KBeCmF6 (P2_1/m) by DFT-r2SCAN → theoretical lowest direct bandgap 4.97 eV
NaZn2InCl6 (C2/c) by r²SCAN+rVV10 → average QTAIM atomic volume of Na 9.7 Å^3, average QTAIM atomic volume of Zn 12.8 Å^3, average QTAIM atomic volume of In 29.8 Å^3, average QTAIM atomic volume of Cl 33.7 Å^3
TiCoNiIr (Pmmm) by DFT-r2SCAN → magnetic moment at the Ti site -0.31 μB, magnetic moment at the Co site 1.61 μB, magnetic moment at the Ni site 0.20 μB, magnetic moment at the Ir site 0.24 μB
Ti2TaNb (Cmcm) by DFT-r2SCAN → magnetisation μ_0M 0.34 T, DOS spin polarization at E_F 20 %
La2IrGa3 (Cm) by DFT-r2SCAN → D(E_F) 0.59 per eV per atom
Rb4K3F8 (C2/m) by DFT-HSE06 → highest F on-site moment magnitude within atom-centered spheres 0.19 μB
RbTlCoO3 (P-1) by r²SCAN+U → theoretical electronic band gap 0.8 eV
MnScN2 (C2/m) by DFT-r2SCAN (remark: elastically unstable) → crystal density 5.13 g/cm3
Ta3Ru5 (Cmmm) by DFT-r2SCAN → shear modulus 119 GPa, Young modulus 314 GPa, lateral contraction ratio ν 0.31, crystal density 14.3 g/cm3, bulk modulus 281 GPa, elastic anisotropy (universal index) 0.44
Sc3IrGa3 (C2/m) by DFT-r2SCAN → per-atom electron population of the occupied Sc(3d) states 1.7, centre of gravity of the occupied Sc 3d states with respect to the Fermi energy -1.71 eV, per-atom electron population of the occupied Ir(5d) states 8.1, centre of gravity of the occupied Ir 5d states with respect to the Fermi energy -2.79 eV, per-atom electron population of the occupied Ga(4s) states 1.2, centre of gravity of the occupied Ga 4s states with respect to the Fermi energy -6.59 eV
YCu2In3 (P6/mmm) by DFT-r2SCAN → per-atom electron population of the occupied In(5p) states 2.5, centre of gravity of the occupied In 5p states with respect to the Fermi energy -3.70 eV
ScCoRuIn (F-43m) by DFT-r2SCAN → real permittivity ε′ at 633 nm 2.1, imaginary permittivity ε″ at 633 nm 15